Calculated properties

## InSeH (space group P-1)
HSEsol results
theoretical energy gap: 0.00 eV

## GeSe2 (space group Pa-3)
r2SCAN+rVV10 results
remark: doubtful
average DOS within approximately ±0.4 eV of the Fermi level: 0.331 states/eV per atom

## Hf3SnSe8 (space group P-3m1)
r2SCAN+D3(BJ) results
mean atomic volume: 25.7 Å3/atom

## Pb2Cd2S3Te (space group R3m)
PET-OMat-S (machine-learned potential) results
remark: without LO-TO splitting
top zone-centre optical mode: 259 cm^-1